- amorphous InGaZnO4 of low density (5.53 g/cm³), Zn atom (bonded to 4 O at 1.87 to 2.14 Å), defect-free, quenched sample 6: r2SCAN (remark: such values missed their lab check; a learned potential made the glass) ⁶⁷Zn quadrupole coupling C_Q (eQV_zz/h) 45.3 MHz, EFG asymmetry parameter η 0.63